Computed values

According to r²SCAN, rocksalt calcium monotelluride has a lattice parameter along the a axis of 6.389 angstrom, a ρ_calc of 4.270 g/cc, a mean nearest-neighbour distance of 3.195 angstrom, a shortest bond length from Te to its first coordination sphere of 3.195 angstrom and a maximum distance from Te to its first-shell neighbors of 3.195 angstrom. Measurements on it find a = 6.356 Å (NaCl type, 298 K) and a density of 4.33 g/cm³ (B1). At the r²SCAN level, Ti2Ru3Al [P4/mmm] (+3.6% biaxial strain in the (001) plane) shows a lattice parameter along the a axis of 3.157 angstrom, a cell parameter along the c axis of 8.885 angstrom, a ρ_calc of 7.987 g/cc, a mean nearest-neighbour distance of 2.670 angstrom, a shortest bond length from Al to its first coordination sphere of 2.668 angstrom and a maximum distance from Al to its first-shell neighbors of 2.668 angstrom.